First-principles data

* CaHfSb2 [R3m]: HSE12 density of states within about 0.2 eV of the Fermi energy 0.158 states/eV per atom, average Fermi velocity 5.462 10⁵ m/s
* Hf3TaO [Pm-3m], +4.5% uniaxial deformation along [110]: hybrid DFT (HSE06) density of states within about 0.2 eV of the Fermi energy 0.375 states/eV per atom, E(ε) − E(0) 26.88 meV atom⁻¹, uniaxial stress (+ tensile, − compressive) 10.35 GPa
* Au3In4 [Cmmm]: WC density of states within about 0.2 eV of the Fermi energy 0.366 states/eV per atom
* Ti2PdNi3Al2 [P-4m2]: DFT (LDA) density of states within about 0.2 eV of the Fermi energy 0.832 states/eV per atom